When H2 adsorbed on a full inhibitor layer of CF3COOH (bound by CF3COOH → C2O2F3* + ½ H2; 6.1 per nm²) on bare copper(111) (simulation cell cross-section 1.48 nm²) is calculated with r2SCAN+rVV10, the d_min(H_molecule–Cu_surface) is 1.78 Å, the max. intramolecular H-H elongation (adsorbed vs. gas phase) is 5 % and the Bader net charge of the adsorbate is 0.07 e.
When H2 adsorbed on Cu2O(100) with 5.6 bridging OH per nm² (a model of copper's native oxide), carrying the product of O-H* + MoO2(acac)2 → O-MoO2(acac)* + Hacac (simulation cell cross-section 1.43 nm²) is calculated with r2SCAN+rVV10 (remark: the precursor's own reaction is doubtful), the d_min(H_molecule–Cu_surface) is 2.83 Å and the Bader net charge of the adsorbate is -0.01 e.